{"formula": "Sc2SSeTe", "case": "sheet", "xc": "LAK", "electron effective mass m* [m₀]": 1.07}